formula; space group; case; functional; remark; surface energy σ [J m⁻²]
Hg₄Po₃Te; P-43m; (1 0 0) surface; r2SCAN+rVV10; -; 0.21
Y₄CoPd₃Sb₄; P-43m; (1 1 0) surface; r2SCAN+rVV10; -; 1.41
CdSeO4; Cmcm; (111) surface; r2SCAN+rVV10; -; 0.64
Ag₂Th₂N₂TeSe; P4mm; (1 0 2) surface; DFT-r2SCAN; -; 0.73
Ni₂CdPb; Fm-3m; (3 3 1) surface, spin-unpolarized; r2SCAN+rVV10; -; 1.11
BeV₂O₆; P3₂12; (10-10) surface; DFT-r2SCAN; may be polar; 1.14
FeNi₅Ge₂; I4₁/amd; (1 0 1) surface; DFT-r2SCAN; -; 1.74
CaC2; P-1; (001) surface; DFT-r2SCAN; -; 0.74
Ti₅Co₂Pd₁₃; C2/m; (2 0 -1) surface; DFT-r2SCAN; -; 2.00
Mn₃ZnN antiperovskite; -; (1 1 1) surface; DFT-r2SCAN; -; 1.69
Cs₃(TeO₃)I; P3; (01-11) surface; DFT-r2SCAN; -; 0.11
Ag₃CuTeS; P2₁; (1 0 -2) surface; r2SCAN+rVV10; perhaps lowered by a distortion; 0.43
Hf₃SiO₈; I-42m; (1 0 0) surface; DFT-r2SCAN; -; 1.53
Sr₂MgHgSn₂; P3m1; (10-11) surface; r2SCAN+rVV10; -; 0.84
BaHg₂(AsO₄)₂; R-3; (11-20) surface; DFT-r2SCAN; -; 0.42
Cs2BaTe2O8; Cm; (11-1) surface; DFT-r2SCAN; -; 0.31